{"formula": "EuMoF6", "sg": "R-3, #148", "xc": "r2SCAN+U", "total magnetic moment per atom [μB per atom]": 1.12}
{"formula": "palladium(II) disulfate", "sg": "P21/c, #14", "xc": "r2SCAN", "stiffness matrix element C44 [GPa]": 19.5, "stiffness matrix element C55 [GPa]": 15.9, "stiffness matrix element C66 [GPa]": 34.5, "stiffness matrix element C15 [GPa]": 4.1, "stiffness matrix element C25 [GPa]": 4.2, "stiffness matrix element C35 [GPa]": -0.8}
{"formula": "Sc3Ir4Sn", "sg": "R-3m, #166", "xc": "r2SCAN", "ħω_p (intraband, unscreened) [eV]": 3.48, "lowest principal unscreened plasma frequency [eV]": 3.41, "lowest plasmon excitation energy [eV]": 13.93, "solar absorptance of an opaque sample [%]": 46, "luminous transmittance of a 10 nm thick film [%]": 30, "spectral extent of optical hyperbolicity [eV]": 0.00}
{"formula": "Tl2AgVS4", "sg": "C2/c, #15", "xc": "r2SCAN+rVV10", "stiffness matrix element C11 [GPa]": 28.5, "stiffness matrix element C12 [GPa]": 18.2, "stiffness matrix element C13 [GPa]": 20.1, "stiffness matrix element C22 [GPa]": 66.6, "stiffness matrix element C23 [GPa]": 14.3, "stiffness matrix element C33 [GPa]": 36.4}